Computed values

formula & system & theory & remark & result \\
\hline
the reaction CH3OH* → CH3* + OH* on Ru(10-15) precovered with 1.2 chd per nm² & 1.69 nm² cell, chd: 1,3-cyclohexadiene & harmonic transition-state theory on optB88-vdW//rev-vdW-DF2 & the same calculation in rev-vdW-DF2 missed its lab check on clean surfaces' barriers & 200 °C forward rate constant, log10(k/s⁻¹) -0.7; 300 °C forward rate constant, log10(k/s⁻¹) 1.8; 400 °C forward rate constant, log10(k/s⁻¹) 3.6; 300 °C reverse rate constant per site at unit coverages, log10(k/s⁻¹) -9.5; common logarithm of the reaction probability per surface collision from the gas phase at 300 °C, layer blocking not included -7.4 \\
bond cleavage in MoCl₅* forming MoCl₄* + Cl* on Si-terminated tetragonal MoSi₂(112) after preadsorption of 6.5 Cl atoms nm⁻² & 1.24 nm² cell & harmonic transition-state theory on RPBE//rev-vdW-DF2 & the surface itself rearranges; the layer rearranges into a higher form than its reference, and a lower one may exist; an adsorbed state may be short-lived; the barrier may be far too high, as the path may not begin at the reactant's lowest pose; the saddle has no imaginary mode on a rigid slab; may include a further rebuilding of the surface; the saddle is mainly another motion than the bond's breaking; may be too fast, as any rise to the separated fragments isn't counted; further bonds break past the saddle; the reactant is unbound in this method, so this means little & 200 °C forward rate constant, log10(k/s⁻¹) -25.7; 300 °C forward rate constant, log10(k/s⁻¹) -19.5; 400 °C forward rate constant, log10(k/s⁻¹) -15.2 \\